a learned potential (on structures that it relaxed and DFT didn't) gives cubic La₃Bi₅O₁₂ (I4̄3m) (ion: O, by: vacancy, directions: 3) an E_m(V_O) for 3D percolation (MLIP) of 1.30 eV.
a learned potential (on structures that it relaxed and DFT didn't) predicts that trigonal LaNdO₃ (P3m1) (ion: O, by: vacancy, directions: 3) has an E_m(V_O) for 3D percolation (MLIP) of 1.00 eV.